DFT results

| Crystal | Space group | Case | Theory | Work function [eV] |
|---|---|---|---|---|
| WP2 | #36 | (010) slab, 5.6 Å thick layer | BLYP | 4.7 |
| Nb2SnS6 | #12 | 2D slab, 1L | LDA | 5.9 |